Computed values

4-layer MoSe2 slab with stacking order AbA BcB CaC AbA, site order bottom to top, uppercase = anion, symmetric double-gate doping, T_el = 300 K, fixed ions; rev-vdW-DF2 with spin-orbit coupling (remark: not checked against measurements); fraction of holes in layer 3 from the bottom at p = 1×10¹³ cm⁻²: 0.47; fraction of holes in layer 4 from the bottom at p = 1×10¹³ cm⁻²: 0.23; fraction of holes in layer 1 from the bottom at p = 0.3×10¹³ cm⁻²: 0.03; fraction of holes in layer 2 from the bottom at p = 0.3×10¹³ cm⁻²: 0.24; fraction of holes in layer 3 from the bottom at p = 0.3×10¹³ cm⁻²: 0.51; fraction of holes in layer 4 from the bottom at p = 0.3×10¹³ cm⁻²: 0.22
bare W(110), reaction C6H13S* → C6H12 + SH* at a full inhibitor layer of hexanethiol (bound by HexSH → C6H13S* + ½ H2; 6.1 per nm²), 1.48 nm² cell; rev-vdW-DF2//r2SCAN+rVV10 (remark: r2SCAN+rVV10 missed its lab check on layers' densities and losses; the product isn't quite the equation's; the reference surface relaxed to a lower form); energy of reaction to the adsorbed products: 1.51 eV
antipolar orthorhombic (Pbca) Hf0.5Zr0.5O2 where Y occupies 6.25% of the cation sites and the O sublattice has 1.56% compensating and 1.56% uncompensated vacancies, fully relaxed Hf15Zr15Y2O62 supercell, one special quasi-random structure; DFT-PBEsol (remark: not checked against measurements); calculated E_g (counting any defect levels): 1.1 eV
gas-phase dissociative electron attachment e⁻ + Se(NH2)(NEtMe) → Se(NH2)⁻ + NEtMe; ωB97M-V//ωB97X-D3(BJ) (remark: not checked against measurements); 0 K thermochemical limit for the reaction: 0.57 eV
BAs (F-43m), Te substituting for As at the (111) coherent twin boundary, twinned by rotation, not reflection, net charge +1; PBEsol on rescaled r2SCAN geometries (VASP) (remark: not checked against measurements; uncertain by about 0.005 eV from the potential step across the fault); dopant segregation energy at the site closest to the fault plane, taken from the side of the polar fault with the lower dopant energy, negative values meaning segregation is favored: -0.023 eV
gas-phase dissociative ionization e⁻ + SiEtF2 → SiF2 + C2H5⁺ + 2 e⁻; CCSD(T)//ωB97X-D3(BJ) (remark: not checked against measurements); 0 K thermochemical limit for the reaction: 9.69 eV
Al(CH3)Cl2(ads) → AlCl2(ads) + CH3(ads) on Ru(0001); RPBE//rev-vdW-DF2 (remark: a bond is so stretched that an adsorbate may be little more than its pieces; no saddle, as the path falls straight to the products); peak energy of the proposed reaction pathway with respect to the adsorbed reactant: 0.12 eV
interstitial Cr inside the layer in free-standing monolayer 2H-WS2; r2SCAN+rVV10; favored charge state with the Fermi energy at the gap centre: 0.00 e
a regular Hf-O bond near the interface of amorphous HfO2 on amorphous SiO2, 2.1 Å into the amorphous HfO2 from interface 1, total charge 0, reaction: among the atoms of Hf-O + H2O, a step that breaks Hf-O, Hf-O, Hf-O and O-H and forms Hf-O, Hf-O, Hf-O, Hf-O, Hf-O and O-H; HISS (remark: one path at one site in one model; a more direct path may be much lower; not checked against measurements); ΔE‡ (forward): 2.56 eV; reverse reaction barrier: 1.02 eV
Co_6 on clean β-Si3N4(0001), most stable structure located, not reacted with the substrate; rev-vdW-DF2 (remark: the same calculation in r2SCAN+rVV10 missed its lab check; the surface is metastable, as it has a lower form); binding energy per atom relative to isolated adatoms (positive = bound): 0.01 eV; formation energy per atom relative to the bulk metal: 0.64 eV; cohesive energy per atom of the adsorbed cluster, including its bonding to the surface, vs. free atoms (positive = bound): 4.53 eV; binding energy relative to separate adsorbed clusters of 4 and 2 atoms (positive if bound): -0.32 eV; binding energy relative to separate adsorbed clusters of 3 and 3 atoms (positive if bound): -0.78 eV
an adlayer of NO on N/Ti-terminated TiN(100), 1.07 nm² cell; optB88-vdW//rev-vdW-DF2 (remark: not checked against measurements); E_ads per adsorbate at 0.9 nm⁻² (average, negative = bound): -2.00 eV; E_ads per adsorbate at 3.7 nm⁻² (average, negative = bound): -1.70 eV; E_ads per adsorbate at 7.5 nm⁻² (average, negative = bound): -1.69 eV; E_ads per adsorbate at 9.3 nm⁻² (average, negative = bound): -1.69 eV; E_ads per adsorbate at 11.2 nm⁻² (average, negative = bound): -1.70 eV; E_ads per adsorbate at 15.8 nm⁻² (average, negative = bound): -1.40 eV
hydroxylated ZrO2(-111) in the monoclinic phase, with 4.5 bridging OH/nm², reaction O-H* + HfCl4 → O-HfCl3* + HCl at a full inhibitor layer of butanal (bound by butanal + H* → C4H9O*; 3.0 per nm²), 1.33 nm² of surface per supercell; ωB97M-V//r2SCAN+rVV10 (remark: not checked against measurements; a lower path may exist; from a constrained structure, not a true saddle; the top may be a constrained point on the way into the layer); transition-state energy referenced to the reactants at infinite separation: -0.21 eV; inhibitor-induced shift in transition-state energy (inhibited minus uninhibited surface, each at its best site): 2.20 eV
the reaction SiH4* + Br* → SiH3* + HBr* on Si-terminated TaSi2(10-12); harmonic transition-state theory on rev-vdW-DF2 (remark: this method missed its lab check on barriers; only an estimate, as no saddle converged); log10 of the site-normalized forward rate constant in s⁻¹ at unit coverages, 200 °C: -2.2; log10 of the site-normalized forward rate constant in s⁻¹ at unit coverages, 300 °C: 0.6; log10 of the site-normalized forward rate constant in s⁻¹ at unit coverages, 400 °C: 2.6; log₁₀(k_−1/s⁻¹), reverse step, per site with θ = 1 for each reacting adsorbate, T = 300 °C: 8.9
the reaction SiI3CH3* → CH3* + SiI3* on Si-terminated PtSi(011) (axes b < a < c); harmonic transition-state theory on RPBE//rev-vdW-DF2 (remark: a pose with a barely broken bond is lower; only an estimate, as no saddle converged; further bonds break past the saddle); log₁₀(k_−1/s⁻¹), reverse step, per site with θ = 1 for each reacting adsorbate, T = 300 °C: -9.9
gaseous trimethylbismuth (BiMe3), Bi atom (bonded to 3 C), isolated gas-phase molecule; r2SCAN+rVV10; bond length d(Bi-C): 2.26 Å
Si4O5N2 with an amorphous structure, one HCl molecule, transition state, bottleneck of one cell, ring atoms: 7 Si, 3 N and 4 O, center to nearest atom of unperturbed glass: 2.23 Å, shortest contact: 1.62 Å for H–O; r2SCAN+rVV10 (remark: a learned potential made the glass; for the intact gas, which may also react with the glass; the top is approximate, as no saddle converged); highest harmonic eigenfrequency of the guest with the glass immobilised: 2310 cm⁻¹; 2nd highest harmonic frequency from the guest-only partial Hessian: 860 cm⁻¹; 3rd highest harmonic frequency from the guest-only partial Hessian: 540 cm⁻¹; 4th highest harmonic frequency of the guest (host atoms fixed): 300 cm⁻¹; 5th highest harmonic frequency of the guest (host atoms fixed): 230 cm⁻¹